Calculated properties

* CuZn₅O₆ (space group P-4m2, No. 115): PBE theoretical density 5.470 g/cm^3, avg. NN distance rNN 1.997 Å, unit cell dimension a 3.264 Å, c-axis length 13.86 Å, average distance from the Cu site to its 4 nearest neighbors 1.991 Å